Within r2SCAN+U, InV3O8 [P1, triclinic] is found to have a saturation magnetic polarisation Js of 0.16 T.